Ca1 Co2 La3 O8 (Cm) / r²SCAN+U / ΔHf: -2.9 eV/atom
Cr1 Rh6 W1 (P4/mmm) / r2SCAN meta-GGA / ΔHf: -0.2 eV/atom